DFT results

Mg<sub>2</sub>Si [#225], under uniaxial strain of +2.4% in the [001] direction, other dimensions fixed by PET-OMAD-S (machine-learned potential) -> lowest zone-center optical phonon frequency (negative if imaginary) 234.6 cm-1
TiP<sub>2</sub>O<sub>6</sub>F<sub>2</sub> [#164], (0001)-plane biaxial strain: +0.75% by SevenNet-l3i5+D3(BJ) (machine-learned potential) -> lowest zone-center optical phonon frequency (negative if imaginary) 30.18 cm-1
Na2SiP2 [Ibam] by r2SCAN -> lowest zone-center optical phonon frequency (negative if imaginary) 75.68 cm-1, ε<sub>∞</sub> (isotropic average) 5.995, long-wavelength refractive index n<sub>∞</sub> averaged over polarisation directions 2.448
Zr<sub>4</sub>RhGa [#97] by HSE06 -> lowest zone-center optical phonon frequency (negative if imaginary) 55.58 cm-1
CsRbGeBr<sub>4</sub> [#107] by MACE-MPA-0+D3(BJ) (machine-learned potential) -> lowest zone-center optical phonon frequency (negative if imaginary) 30.30 cm-1
PdIrGeSi [#99] by HSE06 -> lowest zone-center optical phonon frequency (negative if imaginary) -54.05 cm-1
Bi2Sb2SSeTe4 [Cm], +2% uniaxial strain along [001], other dimensions held by r2SCAN+D3(BJ) -> lowest zone-center optical phonon frequency (negative if imaginary) 34.95 cm-1
Li<sub>2</sub>ZnSiTe<sub>4</sub> [#121] by r2SCAN -> lowest zone-center optical phonon frequency (negative if imaginary) 54.75 cm-1
Mg<sub>2</sub>Cd<sub>5</sub>STe<sub>6</sub> [#160] by PET-MAD-S 1.6 (machine-learned potential) -> lowest zone-center optical phonon frequency (negative if imaginary) 16.55 cm-1
V<sub>3</sub>Ta<sub>2</sub>NbC<sub>6</sub> [#99] by SevenNet-0 (machine-learned potential) -> lowest zone-center optical phonon frequency (negative if imaginary) 50.39 cm-1
WRuPtPd [#47] by HSE06 -> lowest zone-center optical phonon frequency (negative if imaginary) -31.60 cm-1
Sr<sub>2</sub>MgAs<sub>2</sub> [#36] by r2SCAN -> lowest zone-center optical phonon frequency (negative if imaginary) 78.30 cm-1, directionally averaged lattice thermal conductivity κ<sub>L</sub> at room temperature 2.611 W/(m·K), orientation-averaged phonon thermal conductivity at room temperature for isotopically pure material 2.627 W/(m·K)
AgBa<sub>2</sub>ReO<sub>6</sub> [#225] by vdW-DF-cx -> lowest zone-center optical phonon frequency (negative if imaginary) -145.3 cm-1
ordered BaIn<sub>0.5</sub>Ga<sub>1.5</sub> [#8] by PBEsol -> lowest zone-center optical phonon frequency (negative if imaginary) 66.75 cm-1, λ<sub>ep</sub> 0.202, electron mean free path at room temperature 13.54 nm
SrAg2GeS2Se2 [C2] by PBEsol -> lowest zone-center optical phonon frequency (negative if imaginary) 36.90 cm-1
A15 Cr<sub>3</sub>Ge by SevenNet-l3i5 (machine-learned potential) -> lowest zone-center optical phonon frequency (negative if imaginary) 140.5 cm-1
Sc<sub>2</sub>CuIn [#123], at 1 gigapascals by LDA -> lowest zone-center optical phonon frequency (negative if imaginary) 112.9 cm-1
NbNi [#11] by PET-OMat-S (machine-learned potential) -> lowest zone-center optical phonon frequency (negative if imaginary) 110.5 cm-1
ScAlSi<sub>2</sub>O<sub>7</sub> [#5], constrained to the LuAlSi<sub>2</sub>O<sub>7</sub> lattice by PBEsol -> lowest zone-center optical phonon frequency (negative if imaginary) 104.5 cm-1, ε<sub>∞</sub> (isotropic average) 3.452, long-wavelength refractive index n<sub>∞</sub> averaged over polarisation directions 1.858
rock salt PbS, (111)-plane biaxial strain: -2% by WC -> lowest zone-center optical phonon frequency (negative if imaginary) 89.99 cm-1
AgGa<sub>2</sub>SbTe<sub>2</sub> [#119], constrained to the AgGa<sub>2</sub>AsTe<sub>2</sub> lattice by r2SCAN -> lowest zone-center optical phonon frequency (negative if imaginary) 22.84 cm-1
LiLuRuH<sub>6</sub> [#216] by PBEsol -> lowest zone-center optical phonon frequency (negative if imaginary) 166.1 cm-1, ε<sub>∞</sub> (isotropic average) 5.955, long-wavelength refractive index n<sub>∞</sub> averaged over polarisation directions 2.440, optical anisotropy Δn (n<sub>e</sub> − n<sub>o</sub>) 0.000
ordered MgSe<sub>0.4</sub>Te<sub>0.6</sub> [#119], constrained to the Mg<sub>5</sub>S<sub>2</sub>Te<sub>3</sub> lattice by r2SCAN -> lowest zone-center optical phonon frequency (negative if imaginary) 39.54 cm-1, ε<sub>∞</sub> (isotropic average) 4.784, long-wavelength refractive index n<sub>∞</sub> averaged over polarisation directions 2.187, optical anisotropy Δn (n<sub>e</sub> − n<sub>o</sub>) -0.002
LiGaSTe [#9] by r2SCAN -> lowest zone-center optical phonon frequency (negative if imaginary) 68.68 cm-1, ε<sub>∞</sub> (isotropic average) 5.806, long-wavelength refractive index n<sub>∞</sub> averaged over polarisation directions 2.410